Computed values

rev-vdW-DF2 predicts that C2H5* + O* → CH3CH* + OH* on Ir(211) (remark: not checked against measurements) has a reaction energy (each species adsorbed separately) of -0.23 eV.
HSE06-D3(BJ)//r2SCAN+rVV10 predicts that the reaction Ru(tmm)(CO)3 → Ru(tmm)(CO)2* + CO (Ru(tmm)(CO)3 = tricarbonyl(trimethylenemethane)ruthenium) on amorphous SiO2 with 4.1 Si-CH3 groups/nm² (1.45 nm² supercell) (remark: not checked against measurements; may include the release of crowding strain; one patch of a glass that a learned potential made; the slab may have a lower form) has a reaction energy (from the separated reactants to the adsorbed products) of 0.80 eV, a reaction energy (from the separated reactants to the separated products) of 1.06 eV and a desorption energy of the gaseous product of 0.26 eV.
r2SCAN+rVV10//rev-vdW-DF2 gives CH2NH(ads) → CH2(ads) + NH(ads) on Pt(111) (remark: not checked against measurements) a reaction energy (each species adsorbed separately) of -0.02 eV.
RPBE//rev-vdW-DF2 predicts that the reaction RuO(CH2CHCHCH2)* → Ru(CH2CHCHCH2)* + O* on Ru(10-15) (remark: this method puts whole depositions too far uphill; a bond is so stretched that an adsorbate may be little more than its pieces) has a reaction energy (each species adsorbed separately) of -0.50 eV.
rev-vdW-DF2//r2SCAN+rVV10 gives the reaction HfCp(NMe2)3 → C11H22HfN3* + H* (by C-H scission; HfCp(NMe2)3 = (cyclopentadienyl)tris(dimethylamido)hafnium) at a full inhibitor layer of N,N-dimethylaniline (bound by PhNMe2 → C8H10N* + ½ H2; 2.0 per nm²) on bare W(110) (1.48 nm² cell) (remark: not checked against measurements; a product has no bond to the surface, and might desorb) a reaction energy (from the separated reactants to the adsorbed products) of 0.14 eV.
HSE06-D3(BJ)//r2SCAN+rVV10 gives the reaction [C2H2N3]* + Ru(tmm)(CO)3 → [C2H2N3]Ru(tmm)(CO)2* + CO (Ru(tmm)(CO)3 = tricarbonyl(trimethylenemethane)ruthenium) at a full inhibitor layer of 1,2,4-triazole (bound by triazole + NH2* → C2H2N3* + NH3; 3.4 per nm²), less one molecule per cell, on amorphous Si3N4 with surface densities of 4.3 NH2 and 4.3 NH per nm² (1.16 nm² supercell) (remark: not checked against measurements; its edge-sharing tetrahedra may be unusually reactive; one patch of a glass that a learned potential made; the separated products may be too high; the slab has a lower form) a reaction energy (from the separated reactants to the separated products) of 0.37 eV.
rev-vdW-DF2 gives AlH(CH3)2F* dissociation to AlH(CH3)F* + CH3* on Al3Ta(110)-Al (remark: this method puts whole depositions too far uphill) a reaction energy (each species adsorbed separately) of -0.14 eV.
HSE06-D3(BJ)//r2SCAN+rVV10 with a ωB97M-V cluster correction predicts that the reaction AsH2* + H* → AsH* + H2(g) (elimination from an adsorbed fragment; the group's H leaves with the other site's H, and its As atom bonds to that site) at the two atoms of one dimer (Si-AsH2 and Si-H) on otherwise hydrogen-terminated Si(001) 2x1 surface (2.36 nm² surface cell) (remark: not checked against measurements) has a reaction energy (to the separated products) of 1.08 eV, a reaction energy (to the adsorbed products, before desorption) of 1.00 eV and a desorption energy of the gaseous product of 0.08 eV.
r2SCAN+rVV10//rev-vdW-DF2 gives the fragmentation of adsorbed SiH2OCH(CH3)2 into CH3CH(CH3)O and SiH2 adspecies on Si-terminated TiSi2(111), Strukturbericht C54 (remark: not checked against measurements) a reaction energy (each species adsorbed separately) of 0.13 eV.
rev-vdW-DF2//r2SCAN+rVV10 gives the reaction Ru(chd)(CO)3 → Ru(chd)(CO)2* + CO* (Ru(chd)(CO)3 = tricarbonyl(1,3-cyclohexadiene)ruthenium) at a full inhibitor layer of bis(dimethylamino)dimethylsilane (bound by SiMe2(NMe2)2 → SiC4H12N* + C2H6N*; 1.1 per nm²), less one molecule per cell, on bare TiN(100) surface (1.78 nm² supercell) (remark: not checked against measurements) a reaction energy (from the separated reactants to the adsorbed products) of -0.14 eV.
rev-vdW-DF2 gives the reaction Al(N(CH3)2)(CH3)2* → Al(N(CH3)2)(CH3)* + CH3* on Mo(110) (remark: this method puts whole depositions too far uphill) a reaction energy (each species adsorbed separately) of -0.50 eV.
rev-vdW-DF2//r2SCAN+rVV10 predicts that the reaction O-H* + RuCpEt(CO)2 → O-Ru(C5H5)(CO)2* + C2H6 (RuCpEt(CO)2 = dicarbonyl(cyclopentadienyl)(ethyl)ruthenium) on hydroxylated m-ZrO2(-111) with 4.5 × 10¹⁴ bridging OH/cm² (1.33 nm² supercell) (remark: not checked against measurements) has a reaction energy (from the separated reactants to the adsorbed products) of -0.88 eV, a reaction energy (from the separated reactants to the separated products) of -0.64 eV and a desorption energy of the gaseous product of 0.25 eV.
RPBE//r2SCAN+rVV10 predicts that the reaction C4H9S* + NH3 → BuSH + NH2* at a full inhibitor layer of butanethiol (bound by BuSH → C4H9S* + ½ H2; 6.1 per nm²) on Cu (111), bare (1.48 nm² supercell) (remark: r2SCAN+rVV10 missed its lab check on layers' densities and losses) has a reaction energy (from the separated reactants to the adsorbed products) of 2.57 eV, a reaction energy (from the separated reactants to the separated products) of 1.07 eV and a desorption energy of the gaseous product of -1.50 eV.
RPBE//r2SCAN+rVV10 gives the reaction H2O(g) → OH* + H* (dissociative adsorption; OH goes to the Si atom and H to the Ge atom) at neighbouring atoms of two dimers in one row (bare Si and bare Ge) on clean Si(001)-(2×1) surface (2.36 nm² surface cell) (remark: not checked against measurements; the path was followed in a higher electronic state) a reaction energy (from the separated reactants to the product) of -1.29 eV.
HSE06-D3(BJ)//r2SCAN+rVV10 gives the etch step *OH + *OH → *O + H2O(g) (H2O forming from OH and a neighbouring OH; once the site has reacted with 2 HF) on bare MgO(100) (1.41 nm² cell) (remark: not checked against measurements; may include halogens' moves to other cations; other bonds change too; the initial surface may have a lower form) a reaction energy (to the separated products, at the best site found) of 0.89 eV.
ωB97M-V//r2SCAN+rVV10 gives the reaction O-H* + SiMe3(NEt2) → O-SiMe3* + HNEt2 (SiMe3(NEt2) = (diethylamino)trimethylsilane) on amorphous Al2O3 with 7.2×10¹⁴ OH/cm² (1.11 nm² supercell) (remark: not checked against measurements; one patch of a glass that a learned potential made; the slab has a lower form) a reaction energy (from the separated reactants to the adsorbed products) of -1.49 eV, a reaction energy (from the separated reactants to the separated products) of -1.10 eV and a desorption energy of the gaseous product of 0.39 eV.